According to r2SCAN+U, Mg3Mn2O5 in No. 166 has a net magnetic moment μ of 0.00 μ_B/atom.

At the r2SCAN+U level, CuAuCrO5 in No. 33 shows a calculated band gap E_g of 1.28 eV.

At the r2SCAN+rVV10 level, Mg3BiAs2P in P3m1 shows a volume of 22.4 Å^3/atom.

At the r2SCAN+U+rVV10 level, Cs2NaMoCl6 double perovskite in No. 225 shows a D_calc of 3.56 g/cm³ and a ΔE vs. competing phases of -31 meV atom⁻¹.

At the r2SCAN+rVV10 level, Bi2RuO7 in No. 63 shows an enthalpy of formation of -1.02 eV/atom.

According to r²SCAN, the (031) surface of MgB6H5 in Imma has a surface energy σ of 0.38 J/m2.

At the r²SCAN level, ScCo2Pt in No. 69 (remark: the magnetic order is undecided) shows a largest site-resolved magnetic moment of 2.09 Bohr magnetons, a spontaneous magnetization of 0.73 T, a magnitude of the spin polarization at the Fermi level of 44 % and a magnetic energy difference ΔE = E_other − E_FM (lowest-energy other order) of 0.0 meV per magnetic atom.

At the HSE06+D3 level, Cu5Se3 in P42/mnm shows a D_calc of 7.12 g/cm³.

At the r²SCAN level, MnPd4H in No. 65 shows a D_calc of 10.36 g/cm³, a ΔE vs. competing phases of 5 meV atom⁻¹, an E_coh of 3.94 eV/atom and a DOS at the Fermi level of 0.52 per eV per atom.

At the r²SCAN level, ScAlTiO5 in Cm shows a net magnetic moment μ of 0.00 μ_B/atom.

At the r²SCAN level, BaMg2Te3 in No. 164 shows an enthalpy of formation of -1.29 eV/atom.

According to r2SCAN+rVV10, CoNb8Si2Te8 in No. 49 (remark: with spin-orbit coupling) has a ΔE vs. competing phases of 41 meV atom⁻¹.

According to r²SCAN, Ba2Ag4O3 in P63/mmc has a volume of 19.6 Å^3/atom.

According to r²SCAN, Hf5Nb7TeS5 in No. 99 has a net magnetic moment μ of 0.00 μ_B/atom.

At the r2SCANh level, SiB5C in No. 8 shows a calculated smallest direct band-gap energy E_g,dir of 3.60 eV, a D_calc of 2.65 g/cm³ and a ΔE vs. competing phases of 81 meV atom⁻¹.

At the r2SCAN+rVV10 level, Bi2NiSiS6 in No. 14 shows an enthalpy of formation of -0.52 eV/atom.

According to r²SCAN, Th2HfNbSb2 in No. 71 has a net magnetic moment μ of 0.00 μ_B/atom.

At the r2SCAN+rVV10 level, SnIr2O7 in P21/c shows a net magnetic moment μ of 0.00 μ_B/atom.

According to r2SCAN+U, MgTiB2O6 in No. 15 has a volume of 8.9 Å^3/atom.

At the r2SCAN+rVV10 level, a (1 0 0) slab of K2BaSnTe4 in No. 121 shows an ionization potential of 5.43 eV.

According to r2SCAN+rVV10, ScAlP in No. 156 has an enthalpy of formation of -0.70 eV/atom.

At the r²SCAN level, a (01-15) slab of Ta2Co3Ni in No. 166 shows a surface energy σ of 2.80 J/m2.

According to r2SCAN+rVV10, Ca2SnI3 in No. 164 has a net magnetic moment μ of 0.00 μ_B/atom.

At the r2SCAN+U level, FeTiB2O6 in No. 2 (remark: the magnetic order is undecided) shows a net magnetic moment μ of 0.40 μ_B/atom.

According to r²SCAN, Mg2Ru2O7 in No. 98 has a volume of 11.1 Å^3/atom.

At the r²SCAN level, LaFe2SiC in No. 63 shows a calculated band gap E_g of 0.00 eV.

At the r²SCAN level, BaAgZnO3 in Pmm2 shows a D_calc of 6.69 g/cm³, a ΔE vs. competing phases of 29 meV atom⁻¹, an E_coh of 4.08 eV/atom and a DOS at the Fermi level of 0.10 per eV per atom.

According to HSE06, FeCrO3 in No. 12 has a volume of 10.7 Å^3/atom.

At the r2SCAN+rVV10 level, RuNbO5 in No. 14 shows a volume of 11.5 Å^3/atom.

According to r²SCAN, Li2RuNbO6 in R-3 has an enthalpy of formation of -2.11 eV/atom.

At the r²SCAN level, a (1 0 1) slab of ZrTi3Mn4Fe4 in No. 115 shows a surface energy σ of 2.46 J/m2.

At the r²SCAN level, In2RuO5 in No. 2 shows a D_calc of 6.85 g/cm³, a ΔE vs. competing phases of 138 meV atom⁻¹ and an E_coh of 4.63 eV/atom.